At the r²SCAN level, oxygen vacancy near the a-SiO2/a-InGaZnO4 interface (model 2) (at a depth of 0.5 Å in amorphous InGaZnO4 from interface 1) (remark: one site in one model; one charge is only metastable; the glass itself may hold the carrier; includes a wider rearrangement of the stack; a lower structure may be missing; the same calculation in HSE06 missed its lab check) shows a (+2/+1) charge transition level above the a-InGaZnO4 VBM of 2.15 eV and a (+2/0) charge transition level above the a-InGaZnO4 VBM of 1.91 eV.
At the r²SCAN level, Cu substituting for Ga near the a-Al2O3/a-InGaZnO4 interface (at a depth of 1.9 Å in amorphous InGaZnO4 from interface 1) (remark: one site in one model; a metastable level in HSE06; the glass itself may hold the carrier; includes a wider rearrangement of the stack; its depth differs with its charge; the same calculation in HSE06 missed its lab check) shows a (+2/+1) charge transition level above the a-InGaZnO4 VBM of 0.97 eV.
According to TASK, an O vacancy with added 2 H near the interface of amorphous HfO2 on amorphous InGaZnO4 (5.7 Å into the amorphous HfO2 from interface 1) (remark: one site in one model; one charge is only metastable; the passivant doesn't stay bonded at the defect; includes a wider rearrangement of the stack; the same calculation in HSE06 missed its lab check) has a (+4/+2) charge transition level above the a-InGaZnO4 VBM of 2.51 eV.